Calculated properties

Crystal & Symmetry & Case & Functional & Remark & Result \\
\hline
monoclinic gallium(III) oxide & - & potassium on the gallium site, charge +1, spin 3/2, on the Ga site with 4 O at a mean 1.84 Å, about C1 symmetry & PBEsol on HSE06 geometries & a lower, rearranged state exists & net unpaired spin on all gallium atoms combined -0.04 electrons; net unpaired spin on all potassium atoms combined 0.05 electrons; net unpaired spin on all oxygen atoms combined 2.98 electrons \\
wurtzite GaN & P63mc & Ge on Ga's site next to Mn on Ga's site, charge +1, spin 2, about C1 symmetry & DD-PBE0 on HSE06 geometries & - & net unpaired spin on all gallium atoms combined 0.10 electrons; net unpaired spin on all germanium atoms combined 0.01 electrons; net unpaired spin on all manganese atoms combined 3.77 electrons; net unpaired spin on all nitrogen atoms combined 0.12 electrons \\
IGZO & P2/m & defect pair of lithium on the zinc site and antisite zinc on the gallium sublattice, Ga and Zn ordered in rows, charge +1, spin 3/2, about C1 symmetry & r2SCAN on HSE06 geometries & - & net unpaired spin on all gallium atoms combined -0.04 electrons; net unpaired spin on all indium atoms combined -0.01 electrons; net unpaired spin on all lithium atoms combined -0.01 electrons; net unpaired spin on all oxygen atoms combined 2.92 electrons; net unpaired spin on all zinc atoms combined 0.14 electrons \\
baddeleyite (zirconium dioxide) & - & gallium on the zirconium site, charge +1, spin 1, about C1 symmetry & r2SCAN on HSE06 geometries & a lower, rearranged state exists & net unpaired spin on all gallium atoms combined -0.01 electrons; net unpaired spin on all oxygen atoms combined 2.08 electrons; net unpaired spin on all zirconium atoms combined -0.06 electrons \\
zinc-blende GaP & F-43m & N on P's site next to a vacancy of Ga, charge -2, spin 1/2, about C1 symmetry & DD-PBE0 on HSE06 geometries & - & net unpaired spin on all gallium atoms combined 0.12 electrons; net unpaired spin on all nitrogen atoms combined 0.00 electrons; net unpaired spin on all phosphorus atoms combined 0.88 electrons \\